Simulation summary

formula; symmetry; system; theory; result
InGa4P2Bi3; I-4m2; -; MACE-MPA-0 (machine-learned potential); lowest optical phonon frequency at Γ (imaginary shown as negative) 34.44 1/cm
monoclinic Zn2Pb2Bi3As (zinc lead bismuth arsenide); C2, No. 5; -; HSE06; lowest optical phonon frequency at Γ (imaginary shown as negative) 29.22 1/cm
cubic KSrHgP (potassium strontium mercury phosphide); F-43m, No. 216; -; r2SCAN; "lowest optical phonon frequency at Γ (imaginary shown as negative) 70.89 1/cm; lattice thermal conductivity (κ_xx + κ_yy + κ_zz)/3 at room temperature 0.651 W/(m K); Tr(κ_L)/3 at room temperature with zero isotopic mass variance 0.652 W/(m K)"
CsKIn2O2; Cm; -; HSE06; lowest optical phonon frequency at Γ (imaginary shown as negative) 49.69 1/cm
monoclinic ThSe2Cl2; C2/m, No. 12; -3% biaxial strain in the (001) plane; HSE06+D3(BJ); lowest optical phonon frequency at Γ (imaginary shown as negative) 43.27 1/cm
rhombohedral ZnZrF6 (zinc zirconium fluoride); R-3, No. 148; +0.8% uniaxial strain along [0001]; r2SCAN; "lowest optical phonon frequency at Γ (imaginary shown as negative) 14.77 1/cm; mean clamped-ion dielectric constant 2.116; zero-frequency electronic refractive index (directional average) 1.455; birefringence Δn (n_e − n_o) 0.006"
KInO2; P63/mmc; +1% biaxial strain in the (11-20) plane; r2SCAN; "lowest optical phonon frequency at Γ (imaginary shown as negative) 51.45 1/cm; mean clamped-ion dielectric constant 3.603; zero-frequency electronic refractive index (directional average) 1.898"
Al4NP2As; R3m; at 6 GPa; PBEsol; lowest optical phonon frequency at Γ (imaginary shown as negative) 57.60 1/cm